Simulation summary

We ran PBEsol on a zinc substitutional on gallium (Zn_{Ga}) in Ba3Ga2Ge2 in Immm (on 1 of 10 sublattice sites) and found that its density of states N(E) averaged over approximately E_F ± 0.4 eV is 0.503 states/eV per atom.
When Ta5Nb3Mn4In4 in I4mm is calculated with LDA, the density of states N(E) averaged over approximately E_F ± 0.4 eV is 0.756 states/eV per atom.
We ran r2SCAN on Sr3Al2SnGe in Imm2 and found that its calculated bandgap is 0.00 eV.
We ran optPBE-vdW on CrPd5Au6 in Immm (remark: not the ground state) and found that its magnetization M is 0.34 Bohr magnetons per atom.
We ran HSE06 on Sc3RhPt3 in R-3 and found that its density of states N(E) averaged over approximately E_F ± 0.4 eV is 0.378 states/eV per atom.
We ran r2SCAN on a (001)-oriented surface of CrAl2 in I41/amd (t_film = 5.8 Å) and found that its magnetization M is 1.13 Bohr magnetons per atom.
When a (001)-oriented surface of LaRhSn2 in Cmcm (t_film = 4.6 Å) is calculated with r2SCAN, the average nearest-neighbor distance is 2.770 Å, the slab thickness d between the centres of the outermost atoms is 3.216 Å and the separation of the closest pair of atoms is 2.621 Å.
We ran PBEsol on a (001) slab of NbGe (ca. 10 Å thick, outermost niobium exchanged for manganese) and found that its average nearest-neighbor distance is 2.593 Å, its vertical height h between the lowest and highest atoms is 8.200 Å and its distance from a substituent to the closest unsubstituted atom of the slab is 2.496 Å.
When the (110) surface of TaFe in Pm-3m (4.3 Å film) is calculated with PBEsol, the average nearest-neighbor distance is 2.421 Å, the slab thickness d between the centres of the outermost atoms is 2.125 Å and the separation of the closest pair of atoms is 2.421 Å.
When Cs4HF2Br in Pmmm is calculated with HSEsol, the electron effective mass is 0.64 m_e.
When a (100)-oriented surface of AuCd-type NbPt (t_film = 6.9 Å) is calculated with r2SCAN, the work function is 4.75 eV.
We ran r2SCAN+SOC on the (001) surface of InAl8 in I4/mmm (6.0 Å film) (remark: doubtful) and found that its density of states N(E) averaged over approximately E_F ± 0.2 eV is 0.483 states/eV per atom.
We ran HISS on Ta4NbWP6 in Imm2 and found that its density of states N(E) averaged over approximately E_F ± 0.4 eV is 0.179 states/eV per atom.
When a tin substitutional on copper (Sn_{Cu}) in tetragonal SrCuO2 (on 1 of 8 sublattice sites) is calculated with PBEsol (remark: doubtful), the substitution energy is -1.17 eV.
We ran LDA on SiTe in P-3m1 and found that its density of states N(E) averaged over approximately E_F ± 0.4 eV is 0.214 states/eV per atom.
When Cd2TeSe in P3m1 is calculated with PET-OMAD-S+D3(BJ) (machine-learned potential), the volume per atom is 30.0 Å^3/atom.